Computed values

Crystal & Symmetry & Case & Theory & Result \\
\hline
Sc-Ru-In compound Sc$_{2}$RuIn & P4/mmm, no. 123 & P = 1 GPa & r2SCAN & DOS near E$_{F}$ (about ±0.2 eV) 0.316 states/eV per atom; ⟨v$_{F}$⟩ 6.292 10⁵ m/s \\
Co-Cu-Al compound CoCuAl$_{2}$ & P4/mmm, no. 123 & - & PBEsol & DOS near E$_{F}$ (about ±0.2 eV) 0.528 states/eV per atom; ⟨v$_{F}$⟩ 4.687 10⁵ m/s; G$_{VRH}$ 71.27 GPa; Young's modulus (Voigt–Reuss–Hill average) 186.6 GPa; elastic constant C$_{11}$ 299.4 GPa; elastic constant C$_{12}$ 51.55 GPa \\